Computed values

Crystal; Space group; Case; Theory; Cleavage energy Ecl [J m⁻²]
H2 Li1 N1; C2/c; ultrathin sheet, 3 layers; PET-OMAD-S+D3(BJ) (machine-learned potential); 0.38
Mo1 Re1 S6 Ta1; Cm; ultrathin sheet, 2 layers; rev-vdW-DF2; 0.38